DFT results

When interstitial Rh in amorphous TiSi (relaxed from the largest voids, mean over sites) is calculated with DFT-r2SCAN (remark: not checked against measurements; a learned potential made the glass), the formation energy with μ_Rh = E(bulk Rh) is -1.45 eV.
We ran DD-PBE0 on r2SCAN geometries on interstitial Ru in a-Si:H with 10 at.% H (charge -1, Fermi level at mid-gap, mean over cells' lowest sites) (remark: not checked against measurements; a learned potential made the glass; an electronic state is unsure; the glass settled further in some cells) and found that its solution energy relative to a free ruthenium atom is -6.92 eV.
When one extra In atom in organosilicate glass (SiCOH) with a 1:1 methyl:Si ratio (charge 0, mean over cells' lowest sites) is calculated with r2SCAN+rVV10 on r2SCAN geometries (remark: not checked against measurements; the glass is a bond-switching model), the formation energy with μ_In = E(bulk In) is 2.06 eV and the solution energy relative to a free indium atom is -0.58 eV.
We ran r2SCAN+rVV10 on one CO molecule in low-k organosilicate glass (SiCOH) with a 1:3 CH3:Si ratio (Si30C10O55H30 supercell) (at one cell's lowest site, centred 3.27 Å from the nearest atom of the undisturbed glass, closest contact O to H 2.89 Å) (remark: not checked against measurements; the glass is a bond-switching model; a lower site may be missing) and found that its incorporation energy E_inc (free-gas reference, negative means bound) is -0.28 eV and its ZPE correction to the solution energy is 0.02 eV.
We ran rev-vdW-DF2 on r2SCAN+rVV10 geometries on one triplet O2 molecule in amorphous SiO2 with one OH group to six Si (modelled as Si36O75H6) (at one cell's lowest site, centred 2.9 Å from the nearest atom of the undisturbed glass, closest contact O to H 2.89 Å) (remark: not checked against measurements; the glass is a bond-switching model; the search can miss sites where the gas takes an electron or reacts) and found that its incorporation energy E_inc (free-gas reference, negative means bound) is -0.24 eV.
When Au replacing Ti in dititanium nitride (No. 136) (rich limits set by the pure elements or spontaneous vacancies, ignoring other compounds) is calculated with PBEsol on r2SCAN geometries (remark: not checked against measurements), the Au impurity formation energy in the Ti-rich limit, referenced to bulk Au is 4.04 eV and the Au impurity formation energy in the N-rich limit, referenced to bulk Au is 1.83 eV.
We ran RPBE on r2SCAN geometries on an extra Cu atom in amorphous Ni55W45 (relaxed from the largest voids, mean over sites) (remark: not checked against measurements; a learned potential made the glass) and found that its formation energy with μ_Cu = E(bulk Cu) is 0.40 eV and its solution energy at the transition state of the lowest-barrier hop (bulk Cu reference) is 2.06 eV.
When interstitial In in amorphous SiO2 (charge 0, mean over cells' lowest sites) is calculated with DFT-r2SCAN (remark: not checked against measurements; a learned potential made the glass), the formation energy with μ_In = E(bulk In) is 2.12 eV and the solution energy relative to a free indium atom is -0.27 eV.
We ran DFT-r2SCAN on Ru replacing N in dimolybdenum nitride (No. 141) (remark: not checked against measurements; the host's order may not be its lowest; the perfect host can distort, which makes this less sure) and found that its defect formation energy of dissolved Ru, chemical potentials set by bulk Ru and N2 is 6.13 eV.
When interstitial Zn in amorphous LaAlO3 (charge 0, mean over cells' lowest sites) is calculated with DD-PBE0 on r2SCAN geometries (remark: not checked against measurements; a learned potential made the glass), the solution energy relative to a free zinc atom is 0.61 eV.
We ran DFT-r2SCAN on interstitial Ir in amorphous Al2O3 (charge -1, Fermi level at mid-gap, mean over cells' lowest sites) (remark: not checked against measurements; a learned potential made the glass) and found that its formation energy with μ_Ir = E(bulk Ir) is 4.68 eV and its solution energy relative to a free iridium atom is -2.42 eV.
We ran r2SCAN+rVV10 on one CO2 molecule in Si46N32C26H28 model of a-SiCN:H at 21 at% H (at one cell's lowest site, centred 1.59 Å from the nearest atom of the undisturbed glass, closest contact O to H 1.94 Å) (remark: not checked against measurements; the glass is a bond-switching model; for the intact gas, which may also react with the glass) and found that its incorporation energy E_inc (free-gas reference, negative means bound) is 0.43 eV and its ZPE correction to the solution energy is 0.04 eV.
When one H2O molecule in hydrogenated amorphous silicon, with 10% H (modelled as H12Si108) (at one cell's lowest site, centred 2.31 Å from the nearest atom of the undisturbed glass, closest contact H to H 1.94 Å) is calculated with r2SCAN on r2SCAN+rVV10 geometries (remark: not checked against measurements; a learned potential made the glass; for the intact gas, which may also react with the glass), the incorporation energy E_inc (free-gas reference, negative means bound) is -0.12 eV.
When one He atom in densified amorphous SiO2 (at one cell's lowest site, centred 2.86 Å from the nearest atom of the undisturbed glass, closest contact He to O 2.87 Å) is calculated with r2SCAN+rVV10 (remark: not checked against measurements; the glass is a bond-switching model), the incorporation energy E_inc (free-gas reference, negative means bound) is -0.03 eV and the ZPE correction to the solution energy is 0.02 eV.
We ran r2SCAN on r2SCAN+rVV10 geometries on one HCl molecule in sp²-bonded a-BN (at one cell's lowest site, centred 2.8 Å from the nearest atom of the undisturbed glass, closest contact H to N 2.34 Å) (remark: not checked against measurements; the glass is a bond-switching model; for the intact gas, which may also react with the glass) and found that its incorporation energy E_inc (free-gas reference, negative means bound) is 0.15 eV.
We ran PBEsol on rescaled r2SCAN geometries on H trapped at a vacancy of C in TiC (Fm-3m) (H next to 6 Ti, including the vacancy's formation, H taken from H2 gas, removed C referred to the pure element) (remark: not checked against measurements) and found that its solution energy without ZPE correction is -0.38 eV and its dissolution energy with r2SCAN zero-point correction is -0.36 eV.